crystal  symmetry  method  sizes of the largest moments within atomic spheres (Mn) [μB]
Mn6O11F  Cm  hybrid DFT (HSE06)  3.21